RbKS in Pnma, orthorhombic, (100) surface, d_slab = 12.2 Å; HSE; specific surface energy: 0.24 J/m²
TaAs in P6_3/mmc, hexagonal, (10-10) surface, d_slab = 14.4 Å; HLE17; DOS near E_F (about ±0.2 eV): 0.664 states/eV per atom
Pb4Sn2S3Se3 in P1, triclinic, Ge_Pb (site 4 of 4), 1 out of 8; HSE (remark: doubtful: it includes the strain energy of another functional's geometry); ΔE_sub: 0.98 eV
Ga2SeS in Cm, monoclinic; HSE06+D3(BJ); average volume per atom: 22.2 Å³ per atom
Co2BiO6 in P-31m, trigonal, (11-20) surface, d_slab = 7.3 Å; r²SCAN; electron work function: 6.69 eV
Ba2SnBiO6 in Fm-3m, neutral Sn-on-Bi antisite, 40-atom cell; GGA-PBEsol; DOS near E_F (about ±0.4 eV): 0.089 states/eV per atom
Ta3Nb2C5 in Immm, orthorhombic, (010) surface, d_slab = 4.4 Å; GGA-PBEsol; DOS near E_F (about ±0.2 eV): 0.355 states/eV per atom
Hf13Re2Te10 in P1, triclinic, near configuration; TM; DOS near E_F (about ±0.4 eV): 0.467 states/eV per atom